When Ge2 Pt2 Th1 [P4/nmm] (no spin) is calculated with r2SCAN, the crystal density is 13.38 g/cm^3, the cohesive energy of the solid is 6.00 eV/atom and the N(EF) is 0.34 per eV per atom.
We ran HSE06 on Cs2 I4 Pt1 [P4/mmm] and found that its computed energy gap is 2.53 eV.
When As6 Cu2 Li7 Lu3 [P31m] (gap: HSE06, wavelength: 1064, thickness: 500) is calculated with r2SCAN with independent particles and HSE06's gap, the independent-particle electronic dielectric constant is 12.31.
We ran PBE force theorem on Li3 Mn2 Ni1 O6 [C2] (transition: Néel) and found that its Curie-Weiss temperature ΘCW from force-theorem exchange parameters is -281 K.
We ran r2SCAN+U on Cr2 F6 Li1 [Pc] and found that its current spin polarization along the optimal direction is 0.0 %, its maximum altermagnetic spin splitting is 0.00 eV, its mean altermagnetic band splitting is 0.000 eV and its energy of the lowest non-altermagnetic order relative to the lowest altermagnetic order is -6.5 meV per magnetic atom.
When Tl2CdF4 [I4/mmm] is calculated with r2SCAN+rVV10, the E_f is -2.14 eV/atom.
When B2 Hf3 Ru5 [P4/mbm] (no spin) is calculated with r2SCAN, the computed energy gap is 0.00 eV.
When Ru2 Sc1 Si1 [Fm-3m] is calculated with r2SCAN, the bulk modulus is 212 GPa.
When F6 Na1 V2 [Pmn2_1] is calculated with r2SCAN+U, the computed min. direct gap is 0.25 eV.
When F6 Rb2 Zr1 [P-3m1] is calculated with r2SCAN, the bulk modulus is 28 GPa.
We ran PBE on Al4 Ni1 Pd3 [Im-3m] and found that its crystal density is 7.19 g/cm^3, its energy relative to competing phases is 57 meV/atom, its cohesive energy of the solid is 4.49 eV/atom and its N(EF) is 0.38 per eV per atom.
We ran r2SCAN on Al1 Ni2 Tb2 [Immm] and found that its crystal density is 8.25 g/cm^3, its energy relative to competing phases is -9 meV/atom and its N(EF) is 0.57 per eV per atom.
We ran HSE06 on RbAu2Br7 [P1] and found that its computed min. direct gap is 1.59 eV.
We ran HSE06 on Hf1 Li1 O4 Sc1 [I-4m2] and found that its computed min. direct gap is 6.12 eV, its crystal density is 5.83 g/cm^3 and its energy relative to competing phases is 29 meV/atom.
When Cs1 S4 Tl2 V1 [Ama2] is calculated with PBE, the E_f is -0.81 eV/atom.
We ran r2SCAN+rVV10 on S6 Sc1 Tl1 Zr2 [P6_3/mcm] and found that its magnetization M is 0.00 μB per atom.
When Ag3 Ba2 P3 Sr1 [P-62m] (element: Sr) is calculated with PBEsol, harmonic, the DFT-PBEsol per-axis ⟨u²⟩^(1/2) of Sr at T = 298 K is 0.107 Å.
When CaFe2S4 [Pmna] is calculated with r2SCAN, the maximum atomic magnetic moment μ_max is 3.28 μ_B, the saturation magnetisation μ_0M_s is 0.00 T and the energetic preference for ferromagnetism over the lowest-lying alternative ordering is -474.1 meV per magnetic atom.
When rhombohedral CoZrF6 [R-3] (double counting: following, kelvin: 1200) is calculated with PBEsol+DMFT at 1200 K, paramagnetic, the energy gap from paramagnetic DMFT is 4.3 eV, the largest long-lived local moment of the paramagnet along a single axis from dynamical mean-field theory is 2.9 μ_B and the largest DMFT instantaneous local moment m_inst along the spin quantisation axis is 2.95 μ_B.
We ran r2SCAN+U on Cs3 Fe2 Mn1 O6 [I-42d] and found that its crystal density is 5.02 g/cm^3 and its energy relative to competing phases is 52 meV/atom.
When Mg7Zr2S11 [Immm] is calculated with PBEsol, the magnetization M is 0.00 μB per atom.
In the lab, F1 N1 S1 (tetragonal, P-421c) shows a density of 2.326 g/cm³ (293 K). When F1 N1 S1 [P1] is calculated with r2SCAN+rVV10, the crystal density is 2.10 g/cm^3, the energy relative to competing phases is 276 meV/atom and the cohesive energy of the solid is 3.42 eV/atom.
We ran r2SCAN+rVV10 on Hf1 Lu2 S1 Se4 [C2/m] and found that its crystal density is 7.08 g/cm^3, its energy relative to competing phases is 44 meV/atom and its cohesive energy of the solid is 5.61 eV/atom.
We ran r2SCAN+U+rVV10 on Cl6 Fe1 Mn2 [P2/m] and found that its E_f is -1.48 eV/atom.